Computed values

Task: estimate the MACE-MPA-0 (machine-learned potential) result for t-ZrO₂ (ε_[110] = +2.4%, uniaxial).
Answer: energy relative to the unstrained structure 7.961 meV/atom and axial stress under uniaxial loading (tensile positive) 9.021 GPa

Q: What does PBEsol give for rock-salt SrTe in Fm-3m (-3.6% biaxial strain in the (111) plane, other dimensions held)?
A: The mean NN distance is 3.225 Å, the shortest center-to-vertex distance in the Te coordination polyhedron is 3.225 Å and the longest center-to-vertex distance in the Te coordination polyhedron is 3.225 Å.

Experiment gives Mn0.5Cr0.5O2 (alloy, orthorhombically distorted rutile, CaCl2 type, Pnnm) a saturation moment per atom of 0.107 μB.
Task: estimate the PBE result for CrMnO₄ in Cmmm, No. 65.
Answer: magnetic moment 0.16 μB per atom

Q: What does optB88-vdW give for Hf₂WMo₃N₆ in P3m1, No. 156 (-2.25% biaxial strain in (0001), no Poisson relaxation)?
A: The calculated band-gap energy is 0.00 eV.

Q: What does PBE give for a 2D sheet of ordered InSe₀.₅S₀.₅ (+2% in-plane biaxial strain) (remark: doubtful)?
A: The ionization potential (IP) is 6.14 eV.

Q: What does PBEsol give for B2 ScAg in Pm3̄m, No. 221?
A: The density of states within about 0.2 eV of the Fermi energy is 0.839 states/eV per atom, the average vF is 4.452 10⁵ m/s, the G_VRH is 32.27 GPa, the polycrystalline Young's modulus (Hill) is 86.73 GPa, the C11 is 115.6 GPa and the C12 is 80.96 GPa.

Task: estimate the PET-OMat-S (machine-learned potential) result for B₄N₃P in P3m1, No. 156.
Answer: lowest zone-center optical phonon frequency (negative if imaginary) 215.7 cm-1

Q: What does EAM (force field) give for W₂Mo₅ in C2/m, No. 12 (external pressure of 7.5 GPa)?
A: The volume per atom is 15.4 Å^3/atom.

Q: What does r2SCAN give for Zr₃NbC₄ in R3̄m, No. 166 ((0001) in-plane biaxial strain of -1%)?
A: The strain component in the direction normal to (0001) is 0.557 %.

Task: estimate the PBE result for BaSrTi₂O₆ in Fm3̄m, No. 225 ((110) in-plane biaxial strain of +0.5%).
Answer: energy relative to the unstrained structure 0.584 meV/atom and avg. in-plane stress (+ = tension) 1.722 GPa

Task: estimate the r2SCAN result for ordered Si₀.₅Ge₀.₅ in R3̄m, No. 166 (uniaxially strained by +1.5% along [0001], zero transverse strain).
Answer: harmonic mean of the directional hole effective masses 0.162 m_e

Task: estimate the PBEsol result for NbV₃Si₃Ge in Pm, No. 6 (fixed NbTi₃Si₃Ge cell).
Answer: density of states within about 0.2 eV of the Fermi energy 0.783 states/eV per atom